DFT results

1. OH-terminated amorphous InGaZnO$_{4}$ (6.9 OH nm⁻²), band of the O-H stretch of hydrogen-bonded OH bonded to Ga and In (one mode per cell) at the reacting site after the step O-MoO2Cl* + H2O → O-MoO2(OH)* + HCl (earlier: MoO2Cl2 binds at O-H and loses Cl as HCl), supercell cross-section 1.2 nm²: r2SCAN+rVV10 (remark: one small patch, and a learned potential made the glass; the product may have lower forms) mean length of the bonds involved in the stretch 0.972 angstrom, longitudinal interatomic force constant (Cartesian IFC) of the bond 44.8 eV/Å², H···O hydrogen bond distance 2.03 angstrom
2. rearranged configuration of clean monoclinic ZrO$_{2}$(001) after F-for-O substitution (11.2 O nm⁻², 2 F per O), 1.07 nm^2 surface supercell: r2SCAN+rVV10 (remark: a rebuilt layer, which a real surface needn't reach) mean net atomic charge (Bader) of added F with 2 Zr neighbours -0.76 e, d_F-Zr (avg.), added F bound to 2 Zr 2.119 angstrom